Computed values

amorphous Al2O3 with 7.2 F per nm², reaction Al(PMe3)2* + 3 F* → Al vacancy + AlF3(PMe3)2(g) at a top Al atom (originally bonded to 2 O and 2 F), 1.11 nm² cell by r²SCAN+rVV10 (remark: not checked against measurements; a state may be metastable; crowded by its periodic images; one patch of a glass that a learned potential made; the surface is metastable, as it has a lower form) → ΔE_des of the etch product 2.89 eV